Simulation summary

1. RbZn(SO4)Cl in P21/c: r2SCAN + SOC valence spin splitting 0.00 meV, valence spin splitting coefficient α 0.00 eV Å, conduction spin splitting 0.00 meV, conduction spin splitting coefficient α 0.00 eV Å
2. CsK3S2 in P-4m2: r2SCAN + SOC valence spin splitting 0.00 meV, valence spin splitting coefficient α 0.09 eV Å, conduction spin splitting 0.00 meV
3. Mg3HgCl8 in R-3m: r2SCAN + SOC valence spin splitting 0.00 meV, valence spin splitting coefficient α 0.00 eV Å, conduction spin splitting 0.00 meV, conduction spin splitting coefficient α 0.00 eV Å
4. tri-α-PbO2-type ZnTa2O6: r2SCAN + SOC valence spin splitting 0.00 meV, valence spin splitting coefficient α 0.00 eV Å, conduction spin splitting 0.00 meV, conduction spin splitting coefficient α 0.00 eV Å
5. rhombohedral Tl2HfI6 in R-3: r2SCAN + SOC valence spin splitting 0.00 meV, valence spin splitting coefficient α 0.00 eV Å, conduction split off energy 0.19 eV, conduction spin splitting 0.00 meV, conduction spin splitting coefficient α 0.00 eV Å
6. rhombohedral Tl2GeTe3O12 in R-3m: r2SCAN + SOC valence spin splitting 0.00 meV, valence spin splitting coefficient α 0.00 eV Å, conduction spin splitting 0.00 meV, conduction spin splitting coefficient α 0.00 eV Å
7. tetragonal K4SiSe4 in P42/nmc: r2SCAN + SOC valence spin splitting 0.00 meV, valence spin splitting coefficient α 0.00 eV Å, conduction spin splitting 0.00 meV, conduction spin splitting coefficient α 0.00 eV Å
8. triclinic C24H48N2O2 in P-1: r2SCAN + SOC valence spin splitting 0.00 meV, valence spin splitting coefficient α 0.00 eV Å, conduction spin splitting 0.00 meV, conduction spin splitting coefficient α 0.00 eV Å
9. orthorhombic Cs(NH3)NH2 in Pnma: r2SCAN + SOC valence spin splitting 0.00 meV, valence spin splitting coefficient α 0.00 eV Å, conduction spin splitting 0.00 meV, conduction spin splitting coefficient α 0.00 eV Å
10. C7H7LaN2O8 in P-1: r2SCAN + SOC valence spin splitting 0.00 meV, valence spin splitting coefficient α 0.00 eV Å, conduction spin splitting 0.00 meV, conduction spin splitting coefficient α 0.00 eV Å
11. rhombohedral Ba2SrWO6 in R-3: r2SCAN + SOC valence spin splitting 0.00 meV, valence spin splitting coefficient α 0.00 eV Å, conduction spin splitting 0.00 meV, conduction spin splitting coefficient α 0.00 eV Å
12. Sr2TeCl2 in P-3m1: r2SCAN + SOC valence spin splitting 0.00 meV, valence spin splitting coefficient α 0.00 eV Å, conduction spin splitting 0.00 meV, conduction spin splitting coefficient α 0.00 eV Å
13. orthorhombic In2AlN3 in Cmc21: r2SCAN + SOC valence spin splitting 0.00 meV, conduction spin splitting 0.00 meV
14. Sr2P2TeO9 in P-1: r2SCAN + SOC valence spin splitting 0.00 meV, valence spin splitting coefficient α 0.00 eV Å, conduction spin splitting 0.00 meV, conduction spin splitting coefficient α 0.00 eV Å
15. C22H24N4O8 in P-1: r2SCAN + SOC valence spin splitting 0.00 meV, valence spin splitting coefficient α 0.00 eV Å, conduction spin splitting 0.00 meV, conduction spin splitting coefficient α 0.00 eV Å
16. orthorhombic C4H8N2O5 in Pnma: r2SCAN + SOC valence spin splitting 0.00 meV, valence spin splitting coefficient α 0.00 eV Å, conduction spin splitting 0.00 meV, conduction spin splitting coefficient α 0.00 eV Å
17. orthorhombic TiO(SeO4) in Pnma: r2SCAN + SOC valence spin splitting 0.00 meV, valence spin splitting coefficient α 0.00 eV Å, conduction spin splitting 0.00 meV, conduction spin splitting coefficient α 0.00 eV Å
18. monoclinic RbBiCr4O14 in P21/c: r2SCAN + SOC valence spin splitting 0.00 meV, valence spin splitting coefficient α 0.00 eV Å, conduction spin splitting 0.00 meV, conduction spin splitting coefficient α 0.00 eV Å
19. monoclinic YGaI4 in C2/m: r2SCAN + SOC valence spin splitting 0.00 meV, valence spin splitting coefficient α 0.00 eV Å, conduction spin splitting 0.00 meV, conduction spin splitting coefficient α 0.00 eV Å
20. orthorhombic AgSbSBr2 in Cmcm: r2SCAN + SOC valence spin splitting 0.00 meV, valence spin splitting coefficient α 0.00 eV Å, conduction spin splitting 0.00 meV, conduction spin splitting coefficient α 0.00 eV Å
21. orthorhombic ZnSiO3 in Ibam: r2SCAN + SOC valence spin splitting 0.00 meV, valence spin splitting coefficient α 0.00 eV Å, conduction spin splitting 0.00 meV, conduction spin splitting coefficient α 0.00 eV Å
22. triclinic C12H15N5O5 in P-1: r2SCAN + SOC valence spin splitting 0.00 meV, valence spin splitting coefficient α 0.00 eV Å, conduction spin splitting 0.00 meV, conduction spin splitting coefficient α 0.00 eV Å
23. rhombohedral LiRh(CO3)2 in R-3: r2SCAN + SOC valence spin splitting 0.00 meV, valence spin splitting coefficient α 0.00 eV Å, conduction spin splitting 0.00 meV, conduction spin splitting coefficient α 0.00 eV Å
24. C11H15N3O6S in P21: r2SCAN + SOC valence spin splitting 0.00 meV, conduction spin splitting 0.00 meV